| formula | method | remark | result |
|---|---|---|---|
| Hf adatom at a close-packed Al(100) step | PBEsol | the same calculation in r2SCAN+rVV10 missed its lab check on barriers; the adatom is metastable, as it's lower once it enters or rearranges the surface; it may sink or react before it hops | diffusion barrier for hopping along the lower step edge 0.239 eV; barrier for adatom descent by rolling over the step edge, from the upper-edge site 1.703 eV; step-descent barrier by exchange, from the upper step edge 0.054 eV |
| single Mn adatom at an A step (with a square microfacet) of Hf(0001) | RPBE | the same calculation in r2SCAN+rVV10 missed its lab check on barriers; the program warned about an electronic state; functionals disagree on its spin; the slab's magnetism may be an artefact | diffusion barrier for hopping along the lower step edge 0.424 eV; barrier for adatom descent by rolling over the step edge, from the upper-edge site 0.897 eV; Ehrlich–Schwoebel barrier for hopping (step-descent saddle energy minus terrace saddle energy) 0.861 eV |
| single W adatom at an A step (with a square microfacet) of Zr(0001) | PBEsol | the same calculation in r2SCAN+rVV10 missed its lab check on barriers; the adatom is metastable, as it's lower once it enters or rearranges the surface; it may sink or react before it hops | diffusion barrier for hopping along the lower step edge 0.822 eV |
| Zr adatom at a close-packed Au(100) step | PBEsol | the same calculation in r2SCAN+rVV10 missed its lab check on barriers; the adatom is metastable, as it's lower once it enters or rearranges the surface | diffusion barrier for hopping along the lower step edge 0.461 eV |